Computed values

Nb2CN [Imm2], +1.5% biaxial strain in the (010) plane by LDA => DOS near E_F (about ±0.2 eV) 0.535 states/eV per atom, mean magnitude of the group velocity on the Fermi surface 3.323 10⁵ m/s
CoCrSi2 [P21], +2.25% shear strain between [001] and [010] by GGA-PBE => DOS near E_F (about ±0.2 eV) 0.732 states/eV per atom, spin polarization ratio near the Fermi energy -15.65 %, maximum local spin moment 0.448 μ_B, E_strain 1.981 meV per atom, shear stress 2.418 GPa
CdSbSnBr [Pmmn], +1.5% uniaxial strain along [010] by r²SCAN => DOS near E_F (about ±0.2 eV) 0.241 states/eV per atom
Pd2Ni2GeSi3 [Pm], +1.5% biaxial strain in the (010) plane by LDA => DOS near E_F (about ±0.2 eV) 0.271 states/eV per atom, E_strain 3.102 meV per atom, average in-plane stress (tensile positive) 1.845 GPa
WPtTe4 [P2/m] by rVV10 => DOS near E_F (about ±0.2 eV) 0.620 states/eV per atom, G_H 21.77 GPa, polycrystalline Young's modulus (Hill) 56.26 GPa, ν_H 0.292
GaB3N2As2 [R3m] by GFN1-xTB (tight binding) => DOS near E_F (about ±0.2 eV) 0.045 states/eV per atom
B2 TiPt [Pm-3m] by WC => DOS near E_F (about ±0.2 eV) 1.350 states/eV per atom, mean magnitude of the group velocity on the Fermi surface 4.095 10⁵ m/s
CsCl-type TiCu by GGA-PBE (remark: doubtful) => DOS near E_F (about ±0.2 eV) 0.766 states/eV per atom, spin polarization ratio near the Fermi energy -4.45 %
PbSnO2Se [I4mm] by GGA-PBE => DOS near E_F (about ±0.2 eV) 0.407 states/eV per atom
TaNbCr4 [F-43m] by r²SCAN => DOS near E_F (about ±0.2 eV) 0.895 states/eV per atom
TiMo3N4 [P2/m], +0.8% biaxial strain in the (001) plane by GGA-PBEsol => DOS near E_F (about ±0.2 eV) 0.416 states/eV per atom, E_strain 2.526 meV per atom, average in-plane stress (tensile positive) 5.535 GPa
MnFePtNi [P4mm] by GGA-PBE => DOS near E_F (about ±0.2 eV) 0.704 states/eV per atom, mean magnitude of the group velocity on the Fermi surface 3.764 10⁵ m/s, spin polarization ratio near the Fermi energy -40.09 %, maximum local spin moment 3.401 μ_B
LiMg2Ag [Fm-3m], +1.5% uniaxial strain along [111], other dimensions held by r²SCAN => DOS near E_F (about ±0.2 eV) 0.323 states/eV per atom, mean magnitude of the group velocity on the Fermi surface 10.92 10⁵ m/s, E_strain 0.997 meV per atom, σ (uniaxial, tension positive) 1.429 GPa
rock-salt ZnTe [Fm-3m] by MS2 => DOS near E_F (about ±0.2 eV) 0.469 states/eV per atom, mean magnitude of the group velocity on the Fermi surface 6.898 10⁵ m/s
InAsSTe2, freestanding sheet by LDA => DOS near E_F (about ±0.2 eV) 0.161 states/eV per atom
Hf2NbCN2 [P-3m1] by GGA-PBE => DOS near E_F (about ±0.2 eV) 0.310 states/eV per atom
ScSbTe3 [Immm], at 4 GPa by LDA => DOS near E_F (about ±0.2 eV) 0.504 states/eV per atom
paraelectric hexagonal ScMnO3 by GGA-PBEsol => DOS near E_F (about ±0.2 eV) 0.134 states/eV per atom, spin polarization ratio near the Fermi energy -29.48 %, maximum local spin moment 3.404 μ_B [expt.: ScMnO3 (hexagonal YMnO3 type, P63cm): ordered moment 4 μB (for Mn, approximate, neutron diffraction)]
ThOs2Si2 [I4/mmm] by r²SCAN => DOS near E_F (about ±0.2 eV) 0.481 states/eV per atom
Cr6RuIrN2 [P4/mmm] by GGA-PBE => DOS near E_F (about ±0.2 eV) 1.282 states/eV per atom
MoCo [R-3m], on the lattice of MoRu by GGA-PBE => DOS near E_F (about ±0.2 eV) 1.412 states/eV per atom, mean magnitude of the group velocity on the Fermi surface 3.580 10⁵ m/s, spin polarization ratio near the Fermi energy -18.80 %, maximum local spin moment 1.265 μ_B, directionally averaged bare plasma frequency 6.660 eV, unscreened plasma energy in the basal plane 7.033 eV
CuSn4 [Ccce], -3% uniaxial strain along [010] by SCAN (remark: doubtful) => DOS near E_F (about ±0.2 eV) 0.420 states/eV per atom, E_strain 7.237 meV per atom
Ti2CN [R-3m], +1.5% biaxial strain in the (0001) plane by GGA-PBEsol => DOS near E_F (about ±0.2 eV) 0.312 states/eV per atom, mean magnitude of the group velocity on the Fermi surface 6.192 10⁵ m/s
cubic perovskite CaMoO3 [Pm-3m], on the lattice of SrMoO3 by LDA => DOS near E_F (about ±0.2 eV) 0.356 states/eV per atom